Simulation summary

We ran LAK on r2SCAN geometries on an In atom (bonded to 5 O; 3.28 Å from the defect) at interstitial H (charge -1; as a hydroxyl; nearest metals In at 2.6 Å, Ga at 2.6 Å, Ga at 3.1 Å, In at 3.3 Å and Ga at 3.4 Å) in amorphous InGaZnO4 of low density (5.53 g/cm³) (remark: such values missed their lab check, which had only other elements; a learned potential made the glass; metals trap two of the electrons, and in HSE06 such forms are almost never as stable as charge +1) and found that its nuclear quadrupole interaction constant C_Q(¹¹⁵In) is 322 MHz.